DFT results

| compound | space group | theory | E_form [eV/atom] |
|---|---|---|---|
| NbS2Se | P2_1/m, monoclinic | r2SCAN+rVV10 | -0.89 |